First-principles data

## Mo₄SSeTe₆ [Pm, monoclinic], -0.5% [010] uniaxial strain
r2SCAN+D3(BJ) results
a-axis lattice constant: 5.994 Å
unit cell dimension b: 3.439 Å
c-axis lattice parameter: 13.75 Å
density: 7.383 g/cm³
nearest-neighbor distance averaged over all atoms: 2.626 Å
minimum distance from Mo to its nearest neighbors: 2.433 Å

## CdSb (cadmium antimonide) [Pbca, orthorhombic], biaxial ε_∥ = +1%, (001) plane
DFT (PBE) results
energy difference ΔE with respect to the unstrained lattice: 1.296 meV atom⁻¹
mean biaxial stress (tension positive): 0.680 GPa

## SiGe [Pmna, orthorhombic]
MACE-MPA-0 (machine-learned potential) results
average volume per atom: 21.7 A^3/atom

## Na₂TaNbO₆ (sodium tantalum niobium oxide) [Pm, monoclinic]
PBE0@PBE results
calculated VBM–CBM gap: 4.63 eV

## Bi₄SSe₂Te₃, nanosheet
HSE06@PBE results
remark: doubtful
ionization energy: 5.97 eV

## SnGe₃Se₄ [Pm, monoclinic], biaxial ε_∥ = +3%, (001) plane
rev-vdW-DF2 results
hole effective mass m_h* harmonically averaged over directions: 0.543 m0
energy difference ΔE with respect to the unstrained lattice: 10.41 meV atom⁻¹
mean biaxial stress (tension positive): 2.155 GPa

## Li₄InGe (lithium indium germanide) [P-6m2, hexagonal]
BLYP results
remark: doubtful: it includes the strain energy of another functional's geometry
ΔE_f: -0.29 eV per atom

## Sb₆SeTe₈ [Cm, monoclinic]
PET-OMat-S+D3(BJ) (machine-learned potential) results
ΔE_f: -0.14 eV per atom